VRhSn2Te6, two-dimensional (2D) nanosheet by HSE -> net magnetization 0.20 μB per atom
2H-silicon carbide, (10-10)-oriented surface, hydrogen-terminated film, 13.4 Å thick by PET-OMat-S (machine-learned potential) -> surface energy referenced to the bulk and molecular H2 -0.154 J m⁻²
beta-tin nitride, (0001)-oriented surface, 6.9 Å thick by r²SCAN -> electron affinity (EA) 5.46 eV
rhombohedral GaSc3Zn2O8 (R-3m) by GGA-PBE -> density 4.644 g cm⁻³, mean NN distance 2.043 Å, cell parameter a 6.209 Å, lattice parameter c 14.89 Å, Ga–neighbour distance averaged over the 6 closest atoms 2.057 Å, Sc–neighbour distance averaged over the 6 closest atoms 2.113 Å